First-principles data

Formula  Symmetry  expt.  Functional  Result
Tm2ZnO2Cl4  P-3m1  -  r²SCAN+D4  density 5.45 g/cm³; energy above competing phases 16 meV/atom
Ni$_3$B (trinickel boride)  Pnma  formation enthalpy = -88.9 kJ/mol (orthorhombic, 298 K)  r2SCAN  formation energy -0.2 eV/atom
DyGaO$_3$ (dysprosium orthogallate)  R3m  -  r2SCAN  formation energy -3.0 eV/atom
Be$_2$S$_4$Si  P-42m  -  r²SCAN+rVV10  formation energy -1.0 eV/atom